Calculated properties

We ran DFT (r2SCAN) on Sc8Se3S4 (C2/m) and found that its reflectivity (450 nm) is 33 %, its reflectivity (550 nm) is 56 %, its reflectivity (633 nm) is 60 % and its reflectivity (650 nm) is 61 %.
When Fr2NaHgF6 (Fm-3m) is calculated with DFT (r2SCAN), the reflectivity (450 nm) is 18 %, the reflectivity (550 nm) is 12 %, the reflectivity (633 nm) is 8 % and the reflectivity (650 nm) is 9 %.
We ran DFT (r2SCAN) on Sc6Ni5Al (Cmmm) and found that its reflectivity (450 nm) is 42 %, its reflectivity (550 nm) is 37 %, its reflectivity (633 nm) is 37 % and its reflectivity (650 nm) is 37 %.
When SrIr2Zn5 (Immm) is calculated with DFT (r2SCAN), the reflectivity (450 nm) is 57 %, the reflectivity (550 nm) is 57 %, the reflectivity (633 nm) is 57 % and the reflectivity (650 nm) is 57 %.
We ran DFT (r2SCAN) on Ca2Rh3IrAs4 (P-4m2) and found that its reflectivity (450 nm) is 42 %, its reflectivity (550 nm) is 48 %, its reflectivity (633 nm) is 58 % and its reflectivity (650 nm) is 59 %.
When Rh2InSi (Pmmn) is calculated with DFT (r2SCAN), the reflectivity (450 nm) is 44 %, the reflectivity (550 nm) is 50 %, the reflectivity (633 nm) is 51 % and the reflectivity (650 nm) is 51 %.
When VMo2Si (P4_2/mmc) is calculated with DFT (r2SCAN), the reflectivity (450 nm) is 57 %, the reflectivity (550 nm) is 61 %, the reflectivity (633 nm) is 63 % and the reflectivity (650 nm) is 63 %.
When ScZnInGa (Pmmm) is calculated with DFT (r2SCAN), the reflectivity (450 nm) is 65 %, the reflectivity (550 nm) is 68 %, the reflectivity (633 nm) is 68 % and the reflectivity (650 nm) is 68 %.
When SrMg2Cu2Sn2 (R-3m) is calculated with DFT (r2SCAN), the reflectivity (450 nm) is 49 %, the reflectivity (550 nm) is 47 %, the reflectivity (633 nm) is 48 % and the reflectivity (650 nm) is 47 %.
When Li6Au5Cd (Immm) is calculated with DFT (r2SCAN), the reflectivity (450 nm) is 81 %, the reflectivity (550 nm) is 82 %, the reflectivity (633 nm) is 79 % and the reflectivity (650 nm) is 79 %.
We ran DFT (r2SCAN) on MoCrIr6 (P-6m2) and found that its reflectivity (450 nm) is 65 %, its reflectivity (550 nm) is 63 %, its reflectivity (633 nm) is 60 % and its reflectivity (650 nm) is 60 %.
We ran DFT (r2SCAN) on MgPd4Zn2Ge (P4/mmm) and found that its reflectivity (450 nm) is 44 %, its reflectivity (550 nm) is 51 %, its reflectivity (633 nm) is 67 % and its reflectivity (650 nm) is 69 %.
When Zr2GaAl3 (R-3m) is calculated with DFT (r2SCAN), the reflectivity (450 nm) is 54 %, the reflectivity (550 nm) is 54 %, the reflectivity (633 nm) is 59 % and the reflectivity (650 nm) is 59 %.
We ran DFT (r2SCAN) on Y4Si3 (I-43d) and found that its reflectivity (450 nm) is 37 %, its reflectivity (550 nm) is 47 %, its reflectivity (633 nm) is 48 % and its reflectivity (650 nm) is 49 %.
When Au8Ga2Sn (C2/m) is calculated with DFT (r2SCAN), the reflectivity (450 nm) is 67 %, the reflectivity (550 nm) is 71 %, the reflectivity (633 nm) is 73 % and the reflectivity (650 nm) is 73 %.
We ran DFT (r2SCAN) on LaWMoSi2C (Pmmm) and found that its reflectivity (450 nm) is 45 %, its reflectivity (550 nm) is 52 %, its reflectivity (633 nm) is 55 % and its reflectivity (650 nm) is 55 %.
When Sc2Mg2CuAuZn2 (P-4m2) is calculated with DFT (r2SCAN), the reflectivity (450 nm) is 34 %, the reflectivity (550 nm) is 42 %, the reflectivity (633 nm) is 55 % and the reflectivity (650 nm) is 59 %.
When Y3Ni2Ge3 (Cmcm) is calculated with DFT (r2SCAN), the reflectivity (450 nm) is 41 %, the reflectivity (550 nm) is 45 %, the reflectivity (633 nm) is 45 % and the reflectivity (650 nm) is 46 %.
We ran DFT (r2SCAN) on GdCd2 (P6/mmm) and found that its reflectivity (450 nm) is 43 %, its reflectivity (550 nm) is 53 %, its reflectivity (633 nm) is 60 % and its reflectivity (650 nm) is 61 %.
We ran DFT (r2SCAN) on Sr2Ga2Sn3 (Cmcm) and found that its reflectivity (450 nm) is 53 %, its reflectivity (550 nm) is 56 %, its reflectivity (633 nm) is 56 % and its reflectivity (650 nm) is 57 %.
When Sr2Zn4InGa3 (P-4m2) is calculated with DFT (r2SCAN), the reflectivity (450 nm) is 52 %, the reflectivity (550 nm) is 55 %, the reflectivity (633 nm) is 50 % and the reflectivity (650 nm) is 52 %.
When Hf2ZrIr2CuAl3 (Amm2) is calculated with DFT (r2SCAN), the reflectivity (450 nm) is 53 %, the reflectivity (550 nm) is 54 %, the reflectivity (633 nm) is 57 % and the reflectivity (650 nm) is 59 %.
We ran DFT (r2SCAN) on La6Zn5Sb (Cmmm) and found that its reflectivity (450 nm) is 48 %, its reflectivity (550 nm) is 61 %, its reflectivity (633 nm) is 63 % and its reflectivity (650 nm) is 63 %.
When Ca2Rh2Zn (Immm) is calculated with DFT (r2SCAN), the reflectivity (450 nm) is 44 %, the reflectivity (550 nm) is 49 %, the reflectivity (633 nm) is 50 % and the reflectivity (650 nm) is 50 %.